Simulation summary

Hf$_{2}$WNbO$_{8}$ [Pm] by r²SCAN => calculated band gap 0.00 eV
Cu2InGaS4 [I-4], neutral S interstitial, 32-atom cell, from the pure elements by GGA-PBEsol (remark: doubtful: it includes the strain energy of another functional's geometry) => formation energy 1.40 eV
Zn2SSe [P3m1], neutral Zn vacancy (site 2 of 6), 36-atom cell by GGA-PBE (remark: doubtful) => net spin moment of the cell 0.487 μB, largest spin moment on one atom 0.049 μB
Co$_3$NiSi$_4$ [P2$_1$] by MACE-MPA-0 (machine-learned potential) => volume 10.8 Å³/atom
BiOCl, sheet by HSE06@PBE => electron affinity 4.23 eV
Nb$_4$CN$_2$ [I$\bar{4}$m2], neutral N vacancy ($\mathrm{V_{N}}$) (site 1 of 2), 35-atom supercell, referenced to the pure elements by MACE-MPA-0 (machine-learned potential) => formation energy 1.96 eV
ordered W$_{0.5}$Mo$_{0.5}$Se$_2$ [Pm], sheet, 4 layers thick by PBE+D3(BJ) (remark: doubtful) => electron affinity 4.02 eV
Al$_2$NP [R3m], neutral N vacancy ($\mathrm{V_{N}}$), 28-atom supercell, referenced to the pure elements by r²SCAN => formation energy 4.02 eV